The (11-20) surface plane of GaAlSb2 (R3m, no. 160) (6.6 Å film) was studied in GGA-PBEsol, where its ionization potential equals 4.81 eV.